DFT results

Compound, Space group, Case, Functional, Surface formation energy [J m⁻²]
rhombohedral UZrC2(10-14) surface, "R-3m, no. 166", -, DFT-LDA, 1.87
NaSb, P21/c, (001) surface, r2SCAN+rVV10, 0.31
hexagonal titanium aluminium carbide 312(10-10) surface, "P6_3/mmc, no. 194", -, r2SCAN meta-GGA, 2.15
NbNi2B2, I4/mmm, (112) surface, r2SCAN meta-GGA, 2.64